{"compound": "zinc blende GaN co-doped with 25% Ca and 25% Ti on the cation sites", "system": "stress-free, one quasi-random Ga24Ca12Ti12N48 cell", "method": "HSE06 on r2SCAN+rVV10 geometries", "remark": "not checked against measurements", "energy relative to the wurtzite phase [meV per formula unit]": 117.8}